Relaxed structures from a DFT study of the gas-phase ligand exchange Nb(CH3)2Cl3 + Al(CH3)3 → Nb(CH3)3Cl2 + Al(CH3)2Cl

They can include metastable forms and fragments. Learned potentials proposed many of the starting structures.

The products' complex (1 Al, 5 C, 3 Cl, 15 H and 1 Nb atoms, singlet), relaxed in ωB97X-D3(BJ):
25
pbc="F F F"
Nb -0.366 -1.38 0.12
C 0.493 -3.218 0.869
H 0.036 -4.084 0.372
H 0.32 -3.3 1.953
H 1.578 -3.22 0.679
C 0.18 -2.268 -1.745
H 1.26 -2.257 -1.958
H -0.202 -3.298 -1.788
H -0.339 -1.664 -2.512
Cl 0.822 0.504 -1.124
Cl -2.412 -2.362 0.451
Cl -1.769 0.737 0.791
Al -0.461 2.219 -0.298
C 0.91 -0.689 1.71
H 1.941 -1.06 1.607
H 0.927 0.408 1.747
H 0.477 -1.066 2.651
C 0.598 3.257 0.959
H 1.376 3.834 0.431
H 1.104 2.644 1.722
H -0.037 3.985 1.492
C -1.454 2.952 -1.799
H -2.228 3.662 -1.46
H -0.792 3.499 -2.492
H -1.962 2.163 -2.379

The reactants' complex (1 Al, 5 C, 3 Cl, 15 H and 1 Nb atoms, singlet), relaxed in ωB97X-D3(BJ):
25
pbc="F F F"
Nb -2.267 0.413 1.197
C -1.351 -1.167 2.268
H -0.962 -1.858 1.5
H -2.084 -1.689 2.899
H -0.511 -0.797 2.873
C -2.233 0.415 -0.918
H -1.659 -0.479 -1.219
H -3.25 0.355 -1.329
H -1.715 1.308 -1.296
Cl -0.068 1.312 1.027
Cl -4.163 -0.861 1.095
Cl -3.087 2.193 2.318
Al 1.588 0.182 -0.627
C 1.047 1.125 -2.266
H 0.775 2.178 -2.073
H 1.901 1.153 -2.968
H 0.208 0.654 -2.804
C 1.077 -1.709 -0.412
H 1.734 -2.316 -1.064
H 0.045 -1.956 -0.714
H 1.234 -2.08 0.614
C 3.18 0.811 0.331
H 4.1 0.463 -0.172
H 3.237 1.912 0.371
H 3.223 0.438 1.369
